Computed values

compound	functional	remark	distance to the nearest Ti atom (at its lowest site) [Å]	height above the clean surface's outermost atom (at its lowest site) [Å]	magnitude of its Hirshfeld spin moment (at its lowest site) [μB]
a single P adatom on Ti(0001)	DFT-PBEsol	the program warned about an electronic state	2.37	1.48	0.00